Rb2AgAuH6 (I4/mmm), (100) surface, 8.7 Å film
functional: HISS
E_vac − E_VBM: 5.62 eV

(101̄0) wurtzite LiBr surface (P6₃mc), thickness t = 10.7 Å
functional: PBEsol+D3
E_vac − E_VBM: 7.01 eV

Bi2STeI2 (Pm), sheet, 3 layers
functional: HSE06+D3
remark: doubtful
E_vac − E_VBM: 6.59 eV

TeS2 (C2), sheet, 1 layer
functional: sX-LDA
E_vac − E_VBM: 6.20 eV

MgYCuP2 (P3m1), (11-20) surface, 16.0 Å film
functional: rMS-RPBEl
E_vac − E_VBM: 3.67 eV

(1 0 0) tetragonal Cs₂NbSeCl₅ surface (I4mm), thickness t = 14.6 Å
functional: HSE06
E_vac − E_VBM: 6.95 eV

(1 1 0) orthorhombic GaVO₄ surface (Cmcm), thickness t = 9.2 Å
functional: HSE06
E_vac − E_VBM: 5.03 eV

Ba5Sb4 (Cmce), (001) surface, 4.5 Å film
functional: r²SCAN
E_vac − E_VBM: 2.68 eV

AgNi2GaF8 (Cmmm), (010) surface, 10.1 Å film
functional: HISS
E_vac − E_VBM: 7.99 eV

(112̄0) trigonal Pb₂SnSTe₂ surface (P3m1), thickness t = 11.0 Å
functional: HSE06
E_vac − E_VBM: 4.85 eV

Sc2In2GaN5 (Immm), (010) surface, 9.1 Å film
functional: r2SCAN+rVV10
E_vac − E_VBM: 4.31 eV

(112̄0) rhombohedral KIrS₂ surface (R3m), thickness t = 16.6 Å
functional: r²SCAN
E_vac − E_VBM: 3.45 eV

(0 1 0) monoclinic ordered Rb₀.₂Na₀.₈I surface (C2/m), thickness t = 4.6 Å
functional: r²SCAN
E_vac − E_VBM: 5.89 eV

(112̄0) hexagonal Y₂CS surface (P6₃/mmc), thickness t = 3.7 Å
functional: r2SCAN+rVV10
E_vac − E_VBM: 3.33 eV

AgZnPO4 (I-4), (100) surface, 5.1 Å film
functional: r²SCAN
E_vac − E_VBM: 6.97 eV

(0 1 0) orthorhombic K₂AuCoO₄ surface (Amm2), thickness t = 4.4 Å
functional: HISS
E_vac − E_VBM: 5.18 eV

(112̄0) trigonal Hf₂CN₄ surface (P3̄m1), thickness t = 8.8 Å
functional: optB88-vdW
E_vac − E_VBM: 5.21 eV

(112̄0) rhombohedral AgCl surface (R3m), thickness t = 6.3 Å
functional: rev-vdW-DF2
E_vac − E_VBM: 6.64 eV
measured: AgCl (Fm-3m): ionisation energy = 6 eV (photoemission threshold)

Cu2InAlTe4 (I-4), (100) surface, 15.2 Å film
functional: PBEsol
E_vac − E_VBM: 4.67 eV

ordered Mg₀.₅Zn₀.₅Sn₃O₄, two-dimensional crystal
functional: LDA
remark: doubtful
E_vac − E_VBM: 3.72 eV

BiIn₂SbTe₆, two-dimensional crystal
functional: r2SCAN+rVV10
remark: doubtful
E_vac − E_VBM: 5.14 eV

Nb2Sn3S10 (C2/m), sheet, 1 layer
functional: r²SCAN
E_vac − E_VBM: 5.84 eV

(0 0 1) orthorhombic BiF₂Cl surface (Cmcm), thickness t = 7.2 Å
functional: HSEsol
E_vac − E_VBM: 8.90 eV

(1 0 1) scheelite-type CaWO₄ surface, thickness t = 9.5 Å
functional: PBEsol
E_vac − E_VBM: 6.14 eV

(0 1 0) orthorhombic MgCN₂ surface (Pnma), thickness t = 6.5 Å
functional: HISS
E_vac − E_VBM: 7.02 eV

(0 1 0) monoclinic Ga₄N₂PAs surface (Cm), thickness t = 3.5 Å
functional: r²SCAN
E_vac − E_VBM: 5.62 eV

(1 0 0) orthorhombic SnO₂ surface (Pnma), thickness t = 9.2 Å
functional: TASK
E_vac − E_VBM: 7.11 eV
measured: SnO2 (P42/mnm): ionisation energy = 8.6 eV

(1 0 1) tetragonal RbIF surface (I4/mmm), thickness t = 8.1 Å
functional: HISS+SOC
E_vac − E_VBM: 5.14 eV

CaMoO4 (I41/amd), (110) surface, 7.8 Å film
functional: r2SCAN+rVV10
E_vac − E_VBM: 7.94 eV

rhombohedral CuP₂BiSe₆ (R3̄), two-dimensional crystal, thickness 1 layer
functional: LDA
remark: doubtful
E_vac − E_VBM: 5.98 eV

(1 0 0) triclinic Zn₃Sb₂ surface (P1̄), thickness t = 8.4 Å
functional: WC
E_vac − E_VBM: 4.29 eV

SrAuSbSe3 (P21/m), (010) surface, 4.0 Å film
functional: HISS
E_vac − E_VBM: 5.13 eV